Simulation summary

## the gas-phase insertion Al(CH3)2Cl + SiF2 → Al(SiClF2)(CH3)2
ωB97M-V//ωB97X-D3(BJ) results
reaction enthalpy at 298 K: -50.3 kJ/mol
Gibbs energy of reaction at 100 °C and 1 bar: 8.7 kJ/mol
Gibbs energy of reaction at 200 °C and 1 bar: 25.4 kJ/mol
Gibbs energy of reaction at 300 °C and 1 bar: 41.9 kJ/mol
Gibbs energy of reaction at 400 °C and 1 bar: 58.4 kJ/mol

## the gas-phase reaction VCp2 + HF → VCpF + CpH
CCSD(T)//PBE0-D3(BJ) results
remark: not checked against measurements
reaction enthalpy at 298 K: 84.7 kJ/mol

## gas-phase reaction MoCl5 + SiH(NH2)3 → MoHCl4 + SiCl(NH2)3, second reactant: a molecular model of a hydride on nitride; surface modeled: silicon nitride
r2SCAN-D4//ωB97X-D3(BJ) results
remark: not checked against measurements
reaction enthalpy at 298 K: -48.4 kJ/mol

## gas-phase reaction WCp2H2 + H2O → WCpH2(OH) + CpH
ωB97M(2)//PBE0-D3(BJ) results
remark: not checked against measurements
reaction enthalpy at 298 K: 174.0 kJ/mol

## gas-phase addition of CH$_{3}$OH to MoO$_{2}$F$_{2}$ to form MoO(CH$_{3}$O)(OH)F$_{2}$
CCSD(T)//ωB97X-D3(BJ) results
remark: not checked against measurements
reaction enthalpy at 298 K: -35.2 kJ/mol

## homogeneous gas-phase silylation step CoCl$_{2}$ + SiH$_{4}$ → Co(SiH$_{3}$)Cl + HCl
r2SCAN-D4//ωB97X-D3(BJ) results
remark: not checked against measurements
reaction enthalpy at 298 K: 148.6 kJ/mol

## gas-phase reaction dmbd → CH3C(CH2)C(CH2)CH2 + H, dmbd: 2,3-dimethylbutadiene
ωB97M-V//PBE0-D3(BJ) in PySCF results
remark: not checked against measurements
reaction enthalpy at 298 K: 378.0 kJ/mol

## gas-phase reaction Al(C2H5)2Cp → AlCp + CH3CH2CH2CH3
RPBE//PBE0-D3(BJ) results
remark: not checked against measurements
reaction enthalpy at 298 K: -16.5 kJ/mol